First-principles data

PBEsol run on rhombohedral Sn3Ge3N8 (R3), neutral O interstitial defect (O_i), 28-atom cell, from the pure elements finished: defect formation energy = -0.66 eV